Computed values

TaSiC₂ [P3m1], +2.4% (0001) biaxial strain; PBEsol; N(E) within ~0.4 eV of E_F: 0.278 states/eV per atom; strain energy per atom: 17.93 meV atom⁻¹; mean in-plane stress σ_∥ (positive = tensile): 9.551 GPa
Al₈C₃Si₃ [Cm], +2% biaxial strain in (001), no Poisson relaxation; PBE; N(E) within ~0.4 eV of E_F: 0.193 states/eV per atom; mean in-plane stress σ_∥ (positive = tensile): 4.074 GPa